Calculated properties

[PET-OMat-S (machine-learned potential)] PdNi3Ge2Si2 (Pm), neutral Pd vacancy, 32-atom cell, from the pure elements: formation enthalpy = 1.87 eV
[MACE-MPA-0+D3(BJ) (machine-learned potential)] Ga4Se3S (P3m1), neutral Ga vacancy (site 1 of 4), 32-atom cell, from the pure elements: formation enthalpy = 2.47 eV
[PET-OMat-S (machine-learned potential)] Hf₂Nb₃WN₆ (P3m1), neutral V_Nb (site 2 of 3), 48-site supercell, all Δμ = 0 relative to the elemental phases: formation enthalpy = 0.77 eV
[r2SCAN] CdAlInTe₄ (I4̄), neutral Al_In, 35-site supercell, all Δμ = 0 relative to the elemental phases: formation enthalpy = -0.21 eV
[PBEsol] YHf2Zr (Pmm2), neutral Hf vacancy (next to 6 Hf, 2 Y and 4 Zr), 32-atom cell, from the pure elements: formation enthalpy = 2.71 eV
[RPBE+D3] Al2AsSb (P1), neutral Sb-on-Al antisite (site 2 of 6), 24-atom cell, from the pure elements (remark: doubtful: it includes the strain energy of another functional's geometry): formation enthalpy = 1.81 eV
[PET-MAD-S 1.6 (machine-learned potential)] TaNb₂N₃ (P6̄m2), neutral V_Ta, 24-site supercell, all Δμ = 0 relative to the elemental phases: formation enthalpy = 3.20 eV
[PBE] cristobalite-type BAsO₄ (I4̄), neutral V_O, 30-site supercell, all Δμ = 0 relative to the elemental phases (remark: doubtful: it includes the strain energy of another functional's geometry): formation enthalpy = 1.97 eV
[LDA] HfW₃Al₂C₂ (P3m1), neutral W_Hf, 32-site supercell, all Δμ = 0 relative to the elemental phases: formation enthalpy = 1.48 eV
[LAK] TiTaSi₂ (R3̄m), neutral Tiᵢ, 28-site supercell, all Δμ = 0 relative to the elemental phases (remark: doubtful: it includes the strain energy of another functional's geometry): formation enthalpy = 0.92 eV
[PBE] 4H-Ge (P6₃/mmc), neutral V_Ge (site 1 of 2), referenced to the elemental phases, 32 atoms per supercell, biaxial ε_∥ = -3% in (0001) (remark: doubtful): formation enthalpy = 1.64 eV
[PBEsol] Re₂RuPtSi₂ (Pmn2₁), neutral V_Pt, 24-site supercell, all Δμ = 0 relative to the elemental phases: formation enthalpy = 1.59 eV